formula; space group; functional; misfit strain for the best simple symmetry-preserving match to Ge(001) [%]
SrGeO₄H₂; I-42d, #122; r2SCAN meta-GGA; 9.4
scheelite-type SrWO₄; -; r2SCAN meta-GGA; 4.5
BaLaO(BO₃); P-42₁m, #113; r2SCAN meta-GGA; 2.9
Ba₂MgO₂Cl₂; I4/mmm, #139; r2SCAN meta-GGA; 5.4